crystal	symmetry	case	functional	result
Pt<sub>9</sub>CrTi<sub>2</sub>	P4/mmm	-1% equibiaxial strain in (110)	GGA-PBEsol	a 3.885 Å; length of lattice vector c 11.55 Å; theoretical density 18.14 g/cc; mean nearest-neighbour distance 2.707 Å; shortest Pt–neighbor distance in the first coordination shell 2.692 Å; longest Pt bond length in the first coordination shell 2.773 Å
RuNi2Cu3	Pm	+2% biaxial strain in the (010) plane	GGA-PBEsol	density of states N(E) averaged over approximately E<sub>F</sub> ± 0.2 eV 1.136 states/eV per atom; strain-induced change in total energy 11.02 meV per atom; average in-plane stress (σ<sub>xx</sub> + σ<sub>yy</sub>)/2 (tensile > 0) 7.400 GPa